Computed values

Q: What does TM give for a substitutional gold impurity at the silicon site (AuSi) (site 3 of 3) in β′-Mg9Si5 (1/10 substitution)?
A: The density of states within about 0.4 eV of the Fermi level is 0.245 states/eV per atom.

Task: estimate the HSE12 result for a (100) thin film of MgZn3O4 (thickness ≈ 11 Å, Cd substituted for the outermost Zn).
Answer: ionization energy 4.14 eV

Task: estimate the PET-OMAD-S (machine-learned potential) result for K4InBr5 (I4/m, tetragonal).
Answer: volume 34.9 Å³ per atom

Q: What does DFT (PBEsol) give for Hf3TaO (R-3m, rhombohedral)?
A: The volume is 17.0 Å³ per atom.

Q: What does DFT (PBEsol) give for a neutral Ga-on-Pd antisite (13-fold site) in Pd4GaAl3 (R3) (32-atom cell)?
A: The density of states within about 0.4 eV of the Fermi level is 0.179 states/eV per atom.

Task: estimate the r2SCAN+SOC result for the (10-10) surface plane of ZrAuIn (P-62m, hexagonal) (18.7 Å thick layer).
Answer: theoretical band gap 0.00 eV

Q: What does r2SCAN meta-GGA give for Ni substituting for Cu (site 2 of 4) in SrCa3Cu4 (P3m1) (1 in 16)?
A: The lattice constant a is 4.156 Å, the lattice constant c is 14.78 Å, the mean distance from the doped site to its 3 nearest neighbours is 2.367 Å and the change in volume per atom is -0.470 %.

Q: What does r2SCAN+rVV10+SOC give for a substitutional strontium impurity at the barium site (SrBa) in BaTa4O6 (P4/mmm, tetragonal) (1/4 substitution)?
A: The substitution energy is 0.29 eV.

Q: What does SevenNet-l3i5 (machine-learned potential) give for LaIrGeN (P4/nmm, tetragonal)?
A: The lowest optical phonon at the zone centre (negative if imaginary) is -25.16 cm⁻¹.

Task: estimate the r2SCAN meta-GGA result for a (001) thin film of YMnGe (ca. 14 Å thick, in the ordered crystal's own setting, outermost Y sites occupied by Mg).
Answer: density of states within about 0.2 eV of the Fermi level 0.684 states/eV per atom, spin polarisation near the Fermi level 26.99 % and largest spin moment on one atom 3.217 μB

Q: What does r2SCAN meta-GGA give for Sn substituting for Ga (next to 1 Ga and 3 Te) in a sheet of Ga2TeS (1 in 18) (remark: doubtful)?
A: The work function is 3.89 eV.

Q: What does HSE06 hybrid DFT give for the (010) surface of Li2CaBr4 (C2/m) (8.5 Å film)?
A: The mean distance to the nearest neighbour is 2.502 Å, the distance between the film's outermost nuclei is 7.131 Å and the shortest distance between two atoms is 2.352 Å.

Task: estimate the HISS result for Co7Pd4Ni5 (Pmm2, orthorhombic) (remark: doubtful: the cell isn't fully relaxed).
Answer: density of states within about 0.4 eV of the Fermi level 0.315 states/eV per atom, spin polarisation near the Fermi level -30.68 % and largest spin moment on one atom 2.578 μB

Task: estimate the BEEF-vdW result for a neutral arsenic vacancy (VAs) (site 3 of 4) in Al4B3P3As4 (R3m, rhombohedral) (56-atom host supercell, chemical potentials taken from the elemental phases) (remark: doubtful: it includes the strain energy of another functional's geometry).
Answer: formation energy 2.10 eV

Q: What does r2SCAN meta-GGA give for a substitutional germanium impurity at the aluminum site (GeAl) (next to 6 Al, 3 Ta and 3 Zr) in Zr3Ta3Al2C4 (P3m1, trigonal) (1/6 substitution)?
A: The density of states within about 0.4 eV of the Fermi level is 0.297 states/eV per atom.

Q: What does r2SCAN meta-GGA give for a substitutional bismuth impurity at the tin site (BiSn) (next to 6 Ag and 6 Sn) in Pd4Ag5Sn3 (P3m1, trigonal) (1/12 substitution)?
A: The density of states within about 0.4 eV of the Fermi level is 0.330 states/eV per atom.

Task: estimate the mTASK result for P substituting for S (site 2 of 3) in Ga6Al2Se5S3 (P3m1) (1 in 9).
Answer: net spin moment of the cell 1 μB and largest spin moment on one atom 0.301 μB

Task: estimate the PET-MAD-S 1.6 (machine-learned potential) result for the (010) surface of CdZn3S4 (Cm) (7.7 Å film).
Answer: surface energy 0.43 J/m²

Q: What does optB88-vdW give for the (001) surface plane of TiV5W6 (Immm, orthorhombic) (19.5 Å thick layer)?
A: The work function is 4.62 eV.

Task: estimate the DFT (PBEsol) result for Cu substituting for Mn in a sheet of HMnCl3 (1 in 6) (remark: not the ground state).
Answer: net spin moment of the cell 24 μB and largest spin moment on one atom 4.361 μB

Q: What does SCAN+rVV10 give for BaLaNiBiO6 (Cm, monoclinic)?
A: The theoretical gap between filled and empty levels is 0.119 eV.

Task: estimate the DFT (PBEsol) result for the (11-20) surface plane of Cd3ZnS2Te2 (P3m1, trigonal) (8.5 Å thick layer).
Answer: ionization energy 5.59 eV

Task: estimate the HSE12 result for a (101) thin film of PtIn2 (thickness ≈ 11 Å, Ga substituted for the outermost In).
Answer: work function 4.41 eV

Task: estimate the HSE03 result for the (100) surface plane of Ti2RuNiGe2 (Pmn21, orthorhombic) (7.6 Å thick layer).
Answer: theoretical band gap 0.00 eV

Task: estimate the r2SCAN meta-GGA result for the (101) surface of Mg5Pt3 (I4/mcm) (11.7 Å film).
Answer: work function 3.68 eV

Q: What does DFT-LDA give for the (10-10) surface of Ti2NiAl3 (P63/mmc) (8.8 Å film)?
A: The density of states within about 0.2 eV of the Fermi level is 1.151 states/eV per atom, the spin polarisation near the Fermi level is 0.56 % and the largest spin moment on one atom is 0.307 μB.

Q: What does SOGGA give for a neutral As vacancy (site 2 of 2) in Ga5N2PAs2 (Cm) (30-atom cell) (remark: doubtful: the moment doesn't fit the electron count, so bands are partly filled on this k-mesh)?
A: The net spin moment of the cell is 0.766 μB and the largest spin moment on one atom is 0.150 μB.

Task: estimate the r2SCAN meta-GGA result for a (110) thin film of NbWMo (~8 Å slab cut parallel to {10-10} of the hexagonal parent structure, with Ta occupying the outermost W sites).
Answer: density of states within about 0.2 eV of the Fermi level 0.899 states/eV per atom

Q: What does HSE06 hybrid DFT give for a neutral tungsten vacancy (Vac_W) (site 1 of 2) in W2TiVO8 (Imm2, orthorhombic) (calculated in a cell of 36 atoms)?
A: The density of states within about 0.4 eV of the Fermi level is 0.094 states/eV per atom, the spin polarisation near the Fermi level is 64.43 %, the net spin moment of the cell is 6.999 μB and the largest spin moment on one atom is 1.770 μB.

Task: estimate the HSE06 hybrid DFT result for Cs3RbMg4P4 (I4mm, tetragonal).
Answer: theoretical band gap 2.24 eV

Task: estimate the DFT (PBEsol) result for a substitutional aluminum impurity at the manganese site (AlMn) in PbMn2O6 (P-31m, trigonal) (1/6 substitution) (remark: not the ground state).
Answer: lattice constant a 4.917 Å, lattice constant c 4.580 Å, mean distance from the doped site to its 6 nearest neighbours 1.881 Å and change in volume per atom -1.416 %

Task: estimate the HSE06 hybrid DFT result for LaCuGa (P31m, trigonal).
Answer: density of states within about 0.4 eV of the Fermi level 0.475 states/eV per atom